DFT results

## an α-In2Se3-type monolayer of GaInS2Se (S-Ga-Se-In-S from the bottom), the polar form is the one with its fourfold metal below, in the reversed form with its fourfold metal above, on the polar form's lattice
DFT (LDA) results
remark: not checked against measurements
energy relative to the polar form: 313.00 meV per 5-atom cell
electrostatic potential step (vacuum above minus below): 1.178 V

## monolayer GaInSe<sub>3</sub> in the α-In<sub>2</sub>Se<sub>3</sub> structure with atomic sequence Se–Ga–Se–In–Se from bottom to top, also polar but AbBaC-stacked, relaxed at its own lattice parameter, the polar form meaning the one with its fourfold metal underneath
DFT-r2SCAN results
remark: not checked against measurements
energy relative to the polar form: 5.25 meV per 5-atom cell

## an α-In2Se3-type monolayer of AlGaTe3 (Te-Al-Te-Ga-Te from the bottom), the polar form is the one with its fourfold metal below, in a form that is polar, but stacked as AbBaC, on the polar form's lattice
DFT (LDA) results
remark: not checked against measurements; rough, as the gap is nearly or fully closed; the gap closes away from the polar form, so it's sensitive to the k-mesh; the polar form is unstable
energy relative to the polar form: 3.51 meV per 5-atom cell